First-principles data

[DFT-r2SCAN] Ga3Cu2Hf2 (space group Cmmm), (010) face (remark: on (010), N next to Hf, H to Ga and Hf): r2SCAN activation energy for dissociation of adsorbed NH3 = 1.01 eV, r2SCAN TS energy for NH3 dissociation relative to the gas-phase molecule and clean surface = -0.393 eV